First-principles data

Within r²SCAN, an isolated Ir solute atom in FeB-type TiSi (space group Pnma) is found to have an enthalpy of solution of Ir of 0.11 eV, a solution energy of Ir at the solubility limit of 1.74 eV and a relaxation volume of the Ir solute of 6.5 Å³.

La4Mg3O9 (space group Cc) was studied in HSE06, where its calculated Eg equals 4.67 eV.

CaCuSn3 (space group Cmmm) was studied in r2SCAN+rVV10, where its crystal elongation from the Wulff construction equals 1.27, its flatness of the crystal's equilibrium form equals 1.04, its surface energy weighted by Wulff facet area fractions equals 0.787 J/m^2, its ΔEf (5 nm particle) equals -0.177 eV/atom and its particle sphericity from the Wulff construction equals 0.94.

The (310) surface of Ba2CaMgAl2F14 (space group C2/c) was studied in r²SCAN, where its ionization energy equals 8.76 eV.